Within RPBE + harmonic transition-state theory on rescaled r2SCAN geometries and vibrations, He_{i} diffusion in Ta (space group Im-3m) (remark: not checked against measurements; rough, as the barrier is comparable to kT) is found to have a common logarithm of the diffusion constant in m² s⁻¹ at 100 °C of -8.3, a common logarithm of the diffusion constant in m² s⁻¹ at 400 °C of -7.8, a common logarithm of the diffusion constant in m² s⁻¹ at 800 °C of -7.5, a diffusion E_a (local Arrhenius slope, 400 °C) of 0.09 eV and a log10 D_0 (D_0 in m²/s, T = 400 °C) of -7.1.
The etch step *TiCl + HCl(g) → *TiCl-Cl + H (on 1 O) (HCl splitting its H-Cl bond; once the site has reacted with 1 HCl) on bare (001) face of tetragonal-phase SrTiO3, terminated by a TiO2 plane (in-plane supercell area: 1.21 nm2) was studied in r2SCAN+rVV10 (remark: not checked against measurements; a higher saddle may lie on the way; the saddle covers only a later part of the step; the saddle may be that of another motion), where its forward activation barrier starting from the adsorbed reactant equals 0.46 eV and its E_TS − E_separated reactants equals -0.45 eV.
Within a mean-field microkinetic model on optB88-vdW//rev-vdW-DF2 (worse than guessing on published processes), thermal W ALD on W(110) (WCl5/purge/AlH3(N(CH3)3)/purge) (doses: 10 Pa for 2 s then 100 Pa for 10 s, with 5 s purges) (remark: this model missed its lab check; saturation is unsure, as dense layers rebuild the surface; the cycles deposit an excess of the co-reactant's metal, off the film's composition, with solid C favoured; the co-reactant alone keeps depositing its own metal) is found to have a net W growth per cycle at 300 °C of 12 atoms/nm² and a net W growth per cycle at 400 °C of 15 atoms/nm².
The etch step (*O)SiF3 + HF(g) + NH3(g) → *OH + NH3(g) + SiF4(g) (HF breaking the last Si-O back bond, with NH3 as the proton's relay; once the site has reacted with 1 HF) on amorphous SiO2 (4.1 OH/nm²) (starting geometry around one Si atom: Si-F bonds of 1.56, 1.57 and 1.57 Å, Si-O bond of 1.59 Å, in a cell of 1.45 nm²) was studied in r2SCAN+rVV10 (remark: not checked against measurements; one patch of a glass that a learned potential made; one site of one small amorphous model; the product is barely a minimum; the surface is metastable, as it has a lower form), where its energy change from the separated reactants to the products as adsorbed, desorption not included equals -1.17 eV.
Within RPBE//rev-vdW-DF2, TiCp2 adsorbed on Si-terminated TiSi(210) (axes b < c < a) (remark: the same calculation in rev-vdW-DF2 missed its lab check; the surface itself rearranges) is found to have a formation energy, ΔE_form, using solid Ti, CH4 gas and H2 gas as references of 12.09 eV.
Within transition-state theory on RPBE with r2SCAN+rVV10's prefactor, a lone Ru adatom at a square-microfaceted A step on Os(0001) (remark: the same calculation in r2SCAN+rVV10 missed its lab check on barriers) is found to have a hop frequency per pathway along the bottom of the step at 25 °C of 3.3e-10 s⁻¹, a hop frequency per pathway along the bottom of the step at 100 °C of 1e-05 s⁻¹, a hop frequency per pathway along the bottom of the step at 250 °C of 1.3 s⁻¹ and a hop frequency per pathway along the bottom of the step at 400 °C of 920 s⁻¹.
The reaction InCH3(g) → InCH3* (adsorption of a growth species) on clean (110)-oriented InAs surface (1.57 nm² simulation cell) was studied in HSE06-D3(BJ)//r2SCAN+rVV10 (remark: not checked against measurements), where its adsorption energy E(surface + adsorbate) − E(surface) − E(free adsorbate) equals -1.85 eV.
Zr substituted for one Mo atom 0.1 Å beneath the Mo/Si-terminated tetragonal MoSi2(110) surface was studied in BEEF-vdW on rescaled rev-vdW-DF2 geometries (remark: the same calculation in rev-vdW-DF2 missed its lab check on pure metals), where its ΔE_sub (Zr from Zr(s), Mo to Mo(s)) equals -0.54 eV and its ΔE_seg (this site minus the equivalent site at 4.6 Å depth) equals -1.61 eV.